Calculated properties

r2SCAN+rVV10 shifted to the HSE06 gap gives Na3Pm3HfS8 in R-3m a refractive index at long wavelengths of 2.30, an electronic permittivity of 5.29, a refractive index at 589 nm of 2.44, a birefringence at long wavelengths of 0.177, a birefringence at 589 nm of 0.226 and an onset of direct absorption at 1 per μm of 3.43 eV.
r2SCAN+U+rVV10 shifted to the HSE06 gap gives Bi1 Cl6 Li1 Mn1 in P-31c, No. 163 a refractive index at long wavelengths of 1.97, an electronic permittivity of 3.87, a refractive index at 589 nm of 2.02, a birefringence at long wavelengths of 0.053, a birefringence at 589 nm of 0.058 and a Abbe number of 24.
r2SCAN shifted to the HSE06 gap gives F7 In2 Rb1 Zn2 in R32, No. 155 a refractive index at long wavelengths of 1.78, an electronic permittivity of 3.17, a refractive index at 589 nm of 1.91, a birefringence at long wavelengths of 0.198, a birefringence at 589 nm of 0.309 and an onset of direct absorption at 1 per μm of 2.95 eV.
r2SCAN+U shifted to the HSE06 gap predicts that NaUBrCl4 in C2/m has a refractive index at long wavelengths of 1.64, an electronic permittivity of 2.70, a refractive index at 589 nm of 1.68, a birefringence at long wavelengths of 0.058, a birefringence at 589 nm of 0.069 and a Abbe number of 28.
r2SCAN+rVV10 shifted to the HSE06 gap predicts that C7H6BrN3O in P-1, No. 2 has a refractive index at long wavelengths of 1.84, an electronic permittivity of 3.39, a refractive index at 589 nm of 1.90, a birefringence at long wavelengths of 0.591, a birefringence at 589 nm of 0.682 and a Abbe number of 18.
r2SCAN shifted to the HSE06 gap gives K3 O7 P2 Rb1 in C222_1, No. 20 a refractive index at long wavelengths of 1.52, an electronic permittivity of 2.32, a refractive index at 589 nm of 1.53, a birefringence at long wavelengths of 0.007, a birefringence at 589 nm of 0.007 and a Abbe number of 76.
r2SCAN+rVV10 shifted to the HSE06 gap predicts that C14H28MnN6O4S2 in P-1, No. 2 has a refractive index at long wavelengths of 1.64, an electronic permittivity of 2.70, a refractive index at 589 nm of 1.67, a birefringence at long wavelengths of 0.089, a birefringence at 589 nm of 0.100 and a Abbe number of 42.
r2SCAN+rVV10 shifted to the HSE06 gap predicts that B2 Ba2 S6 Sr1 in C2/m, No. 12 has a refractive index at long wavelengths of 2.13, an electronic permittivity of 4.55, a refractive index at 589 nm of 2.22, a birefringence at long wavelengths of 0.245, a birefringence at 589 nm of 0.291 and a Abbe number of 18.
r2SCAN+rVV10 shifted to the HSE06 gap gives Cl6 Dy1 Li1 Rb2 in P2_1/c, No. 14 a refractive index at long wavelengths of 1.69, an electronic permittivity of 2.86, a refractive index at 589 nm of 1.71, a birefringence at long wavelengths of 0.002, a birefringence at 589 nm of 0.002 and a Abbe number of 45.
r2SCAN+rVV10 shifted to the HSE06 gap predicts that As1 S1 Si1 in P-1, No. 2 has a refractive index at long wavelengths of 2.65, an electronic permittivity of 7.04, a refractive index at 589 nm of 2.87, a birefringence at long wavelengths of 0.319, a birefringence at 589 nm of 0.462 and an onset of direct absorption at 1 per μm of 2.55 eV.
r2SCAN+rVV10 shifted to the HSE06 gap predicts that Al(NO3)(SeO4)·7H2O in P-1, No. 2 has a refractive index at long wavelengths of 1.54, an electronic permittivity of 2.39, a refractive index at 589 nm of 1.56, a birefringence at long wavelengths of 0.093, a birefringence at 589 nm of 0.098 and a Abbe number of 61.
r2SCAN shifted to the HSE06 gap gives Na7Y2(P3O10)(P2O7)2 in P2/c a refractive index at long wavelengths of 1.56, an electronic permittivity of 2.42, a refractive index at 589 nm of 1.57, a birefringence at long wavelengths of 0.015, a birefringence at 589 nm of 0.016 and a Abbe number of 74.